Simulation summary

1. 4H-SiC [P63mc], Ba on C's site, 4H polytype, hexagonal (h) C site, charge +2, 2 unpaired electrons: GGA-PBEsol (remark: from a small supercell, whose images affect the defect strongly; sensitive to a small gap between the defect's levels; one k-point may split these falsely by several percent) on-site force constant of Ba along the softest direction 8.4 eV/Å², on-site IFC of Ba (intermediate axis) 8.8 eV/Å², largest eigenvalue of the on-site force-constant matrix of Ba 9.6 eV/Å²